First-principles data

formula & case & theory & remark & ΔBE(Ga 2p) relative to the Ga mean in the defect-free film [eV] \\
\hline
InGaZnO4 (amorphous, low density, 5.24 g/cm³) & Ga atom (with a share of the trapped electrons; neighbours O at 1.91, 1.92 and 1.92 Å; nearest metal Zn at 2.51 Å; 1.6 Å from the defect) at an O vacancy (charge 0; the missing O was bonded to 1 Ga and 3 Zn; nearest metals Ga at 1.6 Å, Zn at 1.7 Å, Zn at 2.5 Å, Zn at 2.6 Å and Zn at 3.7 Å) & r2SCAN ΔSCF & not checked against measurements; a learned potential made the glass & -0.45 \\